Simulation summary

| crystal | case | theory | remark | result |
|---|---|---|---|---|
| pristine Mo(110) | reaction Mo(C6H6)2 → C12H11Mo* + H* (by C-H scission) at a full inhibitor layer of acetic acid (bound by AcOH → C2H3O* + O* + ½ H2; 3.9 per nm²), less one molecule per cell,, 1.54 nm² supercell | rev-vdW-DF2//r2SCAN+rVV10 | not checked against measurements; a spectator ligand has slipped on or left its metal; a structure isn't fully relaxed; the inhibitors move aside, over an unknown barrier | ΔE, separated reactants → adsorbed products -1.47 eV |
| surface reaction BH₃(ads) + Cl(ads) → BH₂(ads) + HCl(ads) on Ru(0001) | - | RPBE//rev-vdW-DF2 | not checked against measurements | surface reaction energy ΔE, each adsorbate in its own cell 1.91 eV |
| amorphous SiO₂ with 4.1 OH/nm² | reaction O-H* + Ru(dmbd)(CO)3 → O-Ru(CO)3(dmbd·H)* (Ru(dmbd)(CO)3 = tricarbonyl(2,3-dimethylbutadiene)ruthenium) at a full inhibitor layer of butylphosphonic acid (bound by BuPO3H2 + OH* → PC4H10O3* + H2O; 3.4 per nm²), less one molecule per cell,, 1.45 nm² supercell | HSE06-D3(BJ)//r2SCAN+rVV10 | not checked against measurements; one patch of a glass that a learned potential made; the slab has a lower form | ΔE, separated reactants → adsorbed products 0.36 eV |
| elementary step CH₃C(O)CHCHCHC* + * → CH₂C(O)CHCHCHC* + H* on Rh(211) | - | r2SCAN+rVV10//rev-vdW-DF2 | not checked against measurements; the slab's lower magnetic state isn't used | surface reaction energy ΔE, each adsorbate in its own cell -0.11 eV |
| elementary step CH₃CH(CH₃)NCHC* + * → CH₃C(CH₃)NCHC* + H* on NiSi₂(111) with Si termination | - | rev-vdW-DF2 | not checked against measurements | surface reaction energy ΔE, each adsorbate in its own cell 0.86 eV |
| pristine Cu(111) | reaction [Cl]* + Hf(NMe2)4 → NMe2* + [Cl]Hf(NMe2)3 (Hf(NMe2)4 = tetrakis(dimethylamido)hafnium) at a full inhibitor layer of trichloro(propyl)silane (bound by Si(nPr)Cl3 → SiC3H7Cl2* + Cl*; 2.0 per nm²), 1.48 nm² supercell | rev-vdW-DF2//r2SCAN+rVV10 | not checked against measurements; the separated products may be too high | overall reaction energy, separated reactants to separated products -0.14 eV |
| elementary step Ir(CH₂CHCH₂)₂* + * → Ir(CH₂CHCH₂)(CH₂CCH₂)* + H* on Ir(211) | - | r2SCAN+rVV10//rev-vdW-DF2 | this method puts whole depositions too far uphill | surface reaction energy ΔE, each adsorbate in its own cell -0.50 eV |